DFT results

[r2SCAN+D3(BJ)] LiBaGaP2(110) slab (C2/m), 7.6 Å film: ionization potential = 3.87 eV
[r2SCAN+SOC] Cs2SnZn2Te4 (C2/m): hole effective mass m_h* harmonically averaged over directions = 0.822 m₀
[r2SCAN+rVV10] Cu2CdSnSe2Te2 (Fmm2): DOS near E_F (about ±0.4 eV) = 0.115 states/eV per atom
[HSE] Ba2Y2AgAuTe6 (Amm2): median optical transition energy E_med = 4.615 eV
[GGA-PBEsol] ordered In0.5Al0.5Se(001) slab (C2/c), 22.1 Å film: ionization potential = 4.41 eV
[revTPSS] CsKAs2F8 (C2) (remark: doubtful: it includes the strain energy of another functional's geometry): formation energy from the elements = -2.38 eV atom⁻¹
[r²SCAN] Pd5Au2Zn2(100) slab (C2/m), 11.2 Å film: avg. NN distance r_NN = 2.643 angstrom, extent of the slab's atomic coordinates along the surface normal = 10.47 angstrom, minimum interatomic distance = 2.580 angstrom
[r2SCAN+SOC] LaY2ScIn4 (R-3m), (10-10) surface, 7.6 Å film: DOS near E_F (about ±0.2 eV) = 0.635 states/eV per atom
[r²SCAN] PoSe3 (Im-3m): atomic volume = 25.9 A^3/atom
[HISS] Y2Pt3PdGa2 (P3m1): DOS near E_F (about ±0.4 eV) = 0.418 states/eV per atom
[HSE] InGa3Al4Sb4As4 (P1): mass density = 4.756 g/cm^3, avg. NN distance r_NN = 2.543 angstrom, a-axis lattice constant = 8.429 angstrom, lattice parameter b = 8.441 angstrom, c lattice constant = 8.443 angstrom, As–neighbour distance averaged over the 4 closest atoms = 2.525 angstrom
[TM] LuVO4 (lutetium orthovanadate) (C2/c), Ru_Lu defect, 1 in 4: calculated energy separation between the highest filled and lowest empty states = 0.412 eV
[MACE-MPA-0 (machine-learned potential)] Cu3S2Cl2 (I213): formation energy from the elements = -0.28 eV atom⁻¹
[DFT-LDA] WSi2C3 (P3m1), neutral C vacancy (next to 3 Si and 1 W), 24-atom cell, from the pure elements (remark: doubtful: it includes the strain energy of another functional's geometry): E_f = 1.97 eV
[GGA-PBEsol] SrRhSn (P4/nmm), V_Sn^{0} defect, 24-atom cell: DOS near E_F (about ±0.4 eV) = 0.706 states/eV per atom
[HISS] CuNi3Al6 (Amm2): calculated band gap E_g = 0.00 eV
[GGA-PBEsol] Co3CuAl2 (P4mm): bulk modulus B_0 = 183 GPa
[HSE] PtAg3 (Pm-3m), Al_Pt defect, 1 in 8 (remark: doubtful: it includes the strain energy of another functional's geometry): substitution energy E_sub = -0.35 eV
[HSE] LaPd8In2 (P-1): DOS near E_F (about ±0.4 eV) = 0.299 states/eV per atom
[HSEsol] Y2InAlN4 (Pm), neutral N vacancy (site 4 of 4), 32-atom cell: calculated maximum gap around the Fermi energy = 0.897 eV, calculated energy separation between the highest filled and lowest empty states = 0.528 eV, net spin magnetisation per cell = 0.999 Bohr magnetons, largest single-site spin moment (m_max) = 0.113 Bohr magnetons
[PET-OMat-S (machine-learned potential)] Pd3ZnIn2 (P4/mmm), Pt_Pd defect (next to 4 In, 6 Pd and 4 Zn), 1 in 12: substitution energy E_sub = 0.07 eV
[PBEsol+D3(BJ)] rock-salt gallium phosphide(001) slab (Fm-3m), 5.1 Å film: work function φ = 5.27 eV; vs experiment: GaP (F-43m): work function 4.8 eV
[MS-PBEl] BaMg8Al4 (I4/mmm), Cd_Mg defect (10-fold site), 1 in 32 (remark: doubtful: it includes the strain energy of another functional's geometry): substitution energy E_sub = -0.25 eV
[rev-vdW-DF2] ordered WGe0.75Si1.25 (Amm2), Bi_Si defect (next to 3 Ge, 2 Si and 5 W), 1 in 15: DOS near E_F (about ±0.4 eV) = 0.203 states/eV per atom